Calculated properties

HSE gives Cs₂RbRhF₆ (R-3) (remark: doubtful: it includes the strain energy of another functional's geometry) an energy relative to the composition-weighted average of Cs₃RhF₆ and Rb₃RhF₆ in their R-3 forms of -20.23 meV/atom.